{"compound": "added oxygen atom in amorphous ZrB2", "system": "in one cell, at the highest saddle of the easiest endless path, with nearby atoms B 1.43, Zr 2.06, Zr 2.08 Å away", "method": "r²SCAN", "remark": "a learned potential made the glass", "imaginary frequency of O with host atoms frozen, lowest of three modes [cm-1]": 237, "middle of the three O normal-mode frequencies in a rigid host [cm-1]": 562, "frequency of the highest of three localized O vibrations with the host held fixed [cm-1]": 682}